First-principles data

With r2SCAN, we obtain for AgAu6Zn4 in I-42m an average volume per atom of 17 Å³ per atom.
With r2SCAN+rVV10, we obtain for antifluorite disodium telluride a Pugh's ductility index (B/G) of 1.73, a longitudinal speed of sound of 3.54 km/s, a speed of sound (transverse waves) of 2.02 km/s, an average elastic wave velocity v_m of 2.25 km/s, a T_Debye of 212 K and a minimum lattice thermal conductivity of 0.42 W/(m·K).
With r2SCAN, we obtain for Zr3Au4Al2 in C2/m (remark: metallic, and in good metals electrons carry most of the heat) a Pugh's ductility index (B/G) of 2.34, a longitudinal speed of sound of 4.36 km/s, a speed of sound (transverse waves) of 2.28 km/s, an average elastic wave velocity v_m of 2.55 km/s, a T_Debye of 288 K and a minimum lattice thermal conductivity of 0.72 W/(m·K).
Calculations on AsIn2Se in P4/mmm with r2SCAN yield an imaginary part of the interband dielectric function at 0.5 eV of 1.9, an imaginary part of the interband dielectric function at 0.75 eV of 2.5, an imaginary part of the interband dielectric function at 1 eV of 2.4, an imaginary part of the interband dielectric function at 1.25 eV of 3.9, an imaginary part of the interband dielectric function at 1.5 eV of 6.6 and an imaginary part of the interband dielectric function at 2 eV of 12.
With r2SCAN, we obtain for Ag3Pt5 in C2/m a DOS at E_F with SOC of 0.80 per eV per atom.
With r2SCAN, we obtain for skutterudite rhodium triantimonide a density of states at the Fermi level of 0.003 per eV per atom.
With r2SCAN, we obtain for Ag2Al4Zn3 in P3m1 a product of resistivity and electron mean free path along the least favourable axis of 15.3 ×10⁻¹⁶ Ω m².
With r2SCAN, we obtain for Ag2F3K in Cmc2_1 a calculated min. direct gap of 1.24 eV.
Calculations on Ag2AlZn in Pmm2 with r2SCAN yield a density of states at the Fermi level of 0.26 per eV per atom.
With r2SCAN, we obtain for Au3Pd12Pt in P4/mmm (remark: metallic, and in good metals electrons carry most of the heat) a Pugh's ductility index (B/G) of 3.67, a longitudinal speed of sound of 4.22 km/s, a speed of sound (transverse waves) of 1.89 km/s, an average elastic wave velocity v_m of 2.13 km/s, a T_Debye of 254 K and a minimum lattice thermal conductivity of 0.72 W/(m·K).
Calculations on ordered Sr0.5Ca0.5Cu5 in Pmmm with r2SCAN yield an unsigned quadrupole coupling constant (QCC) of Ca of 2.66 MHz and a highest nuclear quadrupole resonance frequency of calcium of 0.570 MHz.
With r2SCAN, we obtain for Mg4Pt5In in P4/mmm an avg. Bader charge (Mg) of 1.62 e, an avg. Bader charge (Pt) of -1.47 e and an avg. Bader charge (In) of 0.86 e.
Calculations on Ta12W in R-3m with r2SCAN yield an imaginary part of the interband dielectric function at 0.5 eV of 72, an imaginary part of the interband dielectric function at 0.75 eV of 44, an imaginary part of the interband dielectric function at 1 eV of 42, an imaginary part of the interband dielectric function at 1.25 eV of 40, an imaginary part of the interband dielectric function at 1.5 eV of 42 and an imaginary part of the interband dielectric function at 2 eV of 34.
Calculations on Ba3Ga4Ir2 in C2/m with r2SCAN yield an imaginary part of the interband dielectric function at 0.5 eV of 63, an imaginary part of the interband dielectric function at 0.75 eV of 36, an imaginary part of the interband dielectric function at 1 eV of 25, an imaginary part of the interband dielectric function at 1.25 eV of 18, an imaginary part of the interband dielectric function at 1.5 eV of 16 and an imaginary part of the interband dielectric function at 2 eV of 13.
With r2SCAN+rVV10, we obtain for CrMnS4 in P2/m a magnetization of 0.54 T and a spin polarization ratio at the Fermi level of 63 %.
With r2SCAN+rVV10, we obtain for BCsNa2S3 in Pmmn an electron band mass of 1.80 m_0.